GGA-PBEsol predicts that a Rb2SbCl6(111) slab (space group Fm-3m, No. 225) (slab thickness = 5.8 Å) has a WF of 5.22 eV.

GGA-PBEsol predicts that Ca4PSbO (space group I4mm, No. 107) (remark: doubtful) has a one-third of the trace of the high-frequency dielectric tensor of 8.901.